Computed values

Crystal	Symmetry	Case	Theory	Result
WFeGe	F-43m	-	r2SCAN	net magnetization 0.00 Bohr magnetons per atom
Fe2Ni7	P-31m	-	r2SCAN	formation energy per atom -0.04 eV per atom
B3As2P	Cmc21	start: r²SCAN	GW (G0W0 from r2SCAN)	calculated energy band gap 1.92 eV
double perovskite LiSr2OsO6 (112) surface	-	-	r2SCAN	surface formation energy 0.74 J m⁻²
Ti9W2O24	C2	-	HSE06	calculated energy band gap 2.44 eV
ZrSnO3	P21/c	N on O's site	r2SCAN+rVV10, against HSE06's band edges	defect acceptor level above the valence band edge 0.69 eV; distance of the deepest charge transition level from the closer band edge 0.69 eV
NaTa7Sn2C6	R3m	-	LDA	density 12.45 g/cm³; energy above the lowest-energy combination of other phases 38 meV per atom; Fermi-level density of states 0.37 per eV per atom
V5O12	P21/c	-	r2SCAN+U	mean atomic volume 14.7 Å3/atom